DFT results

HSE predicts that a complex of iron on the gallium site and a nitrogen self-interstitial in wurtzite GaN (charge -1, spin 3/2, about Cs symmetry, nucleus: Ga with 4 N at 1.86 to 1.94 Å, 3.35 Å from the atom with the most spin, mean of 2 alike) (remark: the isotropic part lacks core polarization) has an isotropic ⁶⁹Ga hyperfine coupling a of 17.6 MHz and an axial ⁶⁹Ga hyperfine coupling b (A∥ = a + 2b) of 1.13 MHz. r2SCAN on HSE06 geometries gives a complex of lithium on the gallium site and an oxygen vacancy in monoclinic Ga2O3 (charge +1, spin 1/2, on the Ga site with 4 O at a mean 1.84 Å and the O site with 3 Ga at a mean 1.91 Å, about C1 symmetry, nucleus: Ga with 6 O at 1.92 to 2.07 Å, 2.03 Å from the atom with the most spin) (remark: the isotropic part lacks core polarization; in a test radical the isotropic part was over 25% off the all-electron value) an isotropic ⁶⁹Ga hyperfine coupling a of -51.9 MHz and an axial ⁶⁹Ga hyperfine coupling b (A∥ = a + 2b) of -0.58 MHz.